Task: estimate the PBEsol result for neutral Va_C (site 2 of 3) in C3 N3 V2 Zr4 (P3m1, no. 156) (cell size N_atoms = 36) (remark: doubtful: the cells may differ in a second way, such as a distortion that only some of them made, so their differences needn't come from the stated change).
Answer: density of states within about 0.4 eV of the Fermi level 0.421 states/eV per atom

Task: estimate the HISS result for Sb1 Sc5 Si2 (Fmmm, no. 69).
Answer: density of states within about 0.4 eV of the Fermi level 0.827 states/eV per atom